First-principles data

Q: What does LDA give for Ca2SnTe3 (Immm)?
A: The calculated electronic band gap is 1.18 eV.

Task: estimate the HSE06 result for the (110) facet of Rb2CdZn2O4 (C2/m) (d_slab = 9.8 Å) (remark: doubtful: the cells may differ in a second way, such as a distortion that only some of them made, so their differences needn't come from the stated change).
Answer: calculated electronic band gap 3.06 eV

Task: estimate the HSE06 result for ordered Sn0.25Ge0.75 (R-3).
Answer: calculated electronic band gap 0.00 eV

Task: estimate the PBEsol result for the (100) facet of CaAg2Zn2 (I4/mmm) (d_slab = 4.1 Å).
Answer: calculated electronic band gap 0.00 eV